[LAK ΔSCF on r²SCAN geometries] amorphous In-Ga-Zn oxide (In:Ga:Zn = 1:1:2), Zn atom (neighbours O at 1.87, 1.89 and 1.90 Å; nearest metal Zn at 2.70 Å; 2.41 Å from the defect) at an O vacancy (charge +2; the missing O was bonded to 1 In, 1 Ga and 2 Zn; nearest metals Zn at 2.4 Å, In at 2.4 Å, Zn at 2.6 Å, Ga at 2.8 Å and Ga at 3.6 Å) (remark: not checked against measurements; a learned potential made the glass; includes a lasting rearrangement of the glass; without the cell's charged background, about 0.2 eV higher per unit of positive charge): ΔBE(Zn 2p) relative to the Zn mean in the defect-free film = 0.93 eV
[LAK ΔSCF on r²SCAN geometries] amorphous InGaZnO4 with a low mass density of 5.24 g cm⁻³, Zn atom (neighbours O at 1.90, 1.98, 1.99 and 2.20 Å; nearest metal Zn at 3.06 Å; 2.6 Å from the defect) at interstitial H (charge +1; as a hydroxyl; nearest metals Zn at 2.6 Å, In at 2.6 Å, In at 2.7 Å, Zn at 2.9 Å and Zn at 3.1 Å) (remark: not checked against measurements; a learned potential made the glass; without the cell's charged background, about 0.2 eV higher per unit of positive charge): ΔBE(Zn 2p) relative to the Zn mean in the defect-free film = 0.37 eV